crystal	space group	system	theory	energy of formation [eV]
rhombohedral CuPd₃Ba₈	R3̄m, no. 166	neutral Pd vacancy, 24-atom cell, μ_i = μ_i(pure element)	r²SCAN	1.29